First-principles data

r²SCAN gives a (100) slab of Sc2Zn2Sn (thickness: approx. 10 Å, indexing: ordered cell, substitution: Hf for outermost Sc) a work function Φ of 3.99 eV.

r²SCAN+D3(BJ) gives a sheet of HfTi2Te6 (space group P-31m) (4 layers) (remark: doubtful) a work function Φ of 4.95 eV.